First-principles data

| formula | space group | case | functional | remark | result |
|---|---|---|---|---|---|
| TiC | Fm-3m | O trapped at a vacancy of Ti, O next to 5 Ti and 2 C, host C displaced off the lattice sites, including the vacancy's formation, O taken from H2O with release of H2, removed Ti referred to the pure element | PBEsol on rescaled r2SCAN geometries | not checked against measurements | solution energy without ZPE correction 3.60 eV; solution energy including r2SCAN zero-point energy 3.38 eV |
| otherwise bare GaAs(110) surface under −3.0% biaxial strain | - | reaction CH3* + H* → CH4(g) (recombinative desorption) at two bonded surface atoms (Ga-CH3 and As-H), periodic surface cell, 1.27 nm² | transition-state theory on rev-vdW-DF2//r2SCAN+rVV10 | r2SCAN+rVV10 missed its lab check on barriers; a higher saddle may lie on the way | base-10 logarithm of the barrier-crossing rate constant in s⁻¹ at 400 °C 2.8; base-10 logarithm of the barrier-crossing rate constant in s⁻¹ at 550 °C 4.6; base-10 logarithm of the barrier-crossing rate constant in s⁻¹ at 700 °C 5.9 |
| bulk crystalline MgF2 | P42/mnm | etch reaction MgF2(s) + 2 H(Me2amd)(g) → Mg(Me2amd)2(g) + 2 HF(g) (Me2amd = N,N'-dimethylacetamidinate) | r2SCAN+rVV10 | - | net reaction energy per atom removed 4.53 eV |
| one calcium atom on an unsupported 1T-phase PtSe2 monolayer with one selenium vacancy on the upper side | - | at the top of the penetration barrier | r2SCAN+rVV10 | - | deformation energy of the sheet 4.93 eV |
| 4H-SiC | P63mc | Cl on C's site next to interstitial H, on the quasi-cubic site of C, net spin 1 μB at charge +1 and 0 μB at charge 0, in a metastable form at charge 0 | DD-r2SCAN | depends on the cell's size; such barriers missed their lab check, and real ones can be far lower | ΔE_b for electron capture, q = +1 (classical, from potential energy curves along the configuration coordinate) 0.08 eV; Marcus barrier height for electron trapping at the defect with charge +1 0.01 eV |
| the reaction SiCH3* → CH3* + Si* on Mo/Si-terminated tetragonal MoSi2(110) | - | - | rev-vdW-DF2 | not checked against measurements | reaction energy with each species adsorbed separately 0.42 eV |
| amorphous In-Ga-Zn-O (In:Ga:Zn = 2:3:1) | - | O atom (bonded to 2 Ga and 1 Zn at 1.85 to 1.98 Å), defect-free, melt-quenched sample 4 | DFT (r2SCAN) | such values missed their lab check; a learned potential made the glass | NQCC C_Q for ¹⁷O 5.73 MHz; quadrupole asymmetry parameter η 0.37 |
| Al3Zr | I4/mmm | suspended 0.81 nm diameter [100]-oriented nanowire, D0_23, 12-atom axial repeat (Al9Zr3) | DFT (r2SCAN) | magnetic here, unlike the bulk, perhaps spuriously; functionals differ widely on its moments; its moments gain little, and may vanish with more k-points | maximum magnetic moment per atomic site 0.20 Bohr magnetons; lowest signed atom-resolved magnetic moment (positive along the largest moment) 0.00 Bohr magnetons; sum of local magnetic moments per 12-atom cell 0.67 Bohr magnetons |
| wurtzite-phase Al0.67Sc0.33N(0001) layer between two molybdenum (110) contacts held at the same potential | - | 8 cation planes thick, ordered alloy with zigzag chains of the rarer cation, bcc Mo strained to fit the film, abrupt single-domain model, polarized from bottom to top, with one N vacancy in the layer of cation plane 7 from the bottom, one per 83 Å², neutral cell, planes counted from the interface that the polarization points away from | r2SCAN+rVV10 | not checked against measurements | layer-resolved out-of-plane cation–anion polar shift (cation layer 1) 0.53 Å; layer-resolved out-of-plane cation–anion polar shift (cation layer 2) 0.49 Å; layer-resolved out-of-plane cation–anion polar shift (cation layer 3) 0.50 Å; layer-resolved out-of-plane cation–anion polar shift (cation layer 4) 0.50 Å; layer-resolved out-of-plane cation–anion polar shift (cation layer 5) 0.50 Å; layer-resolved out-of-plane cation–anion polar shift (cation layer 6) 0.50 Å |
| ordered GeSe0.25S0.75 | P-1 | Nb on the Ge site (Nb_Ge), chemically ordered alloy, 2i site, 3 S neighbors, mean bond length 2.44 Å | r2SCAN+rVV10 with HSE06 band edges | less sure for a partly filled d or f shell | ε(0/+) − E_v 0.46 eV; E_c − ε(0/+) 1.15 eV; ε(-/0) − E_v 1.20 eV; E_c − ε(-/0) 0.42 eV |
| Mo3Si | Pm-3n | Re solute, chemical-potential range limited by precipitation of the pure elements or by vacancies forming spontaneously, without other compounds as competing phases | RPBE on r2SCAN geometries | the same calculation in r2SCAN missed its lab check | equilibrium E_a for Mo-vacancy-assisted diffusion from the ground-state site, Mo-rich 4.69 eV; equilibrium E_a for Mo-vacancy-assisted diffusion from the ground-state site, Si-rich 4.28 eV |
| wurtzite Al0.75Sc0.25N with Mg on 2.08% of the cation sites and Hf on 2.08% of the cation sites | - | stress-free, one quasi-random Al34Sc12HfMgN48 cell, lowest unconstrained path found for polarization reversal in 48 formula units | HSE06 on r2SCAN+rVV10 geometries | - | calculated band gap (at the transition state) 4.10 eV |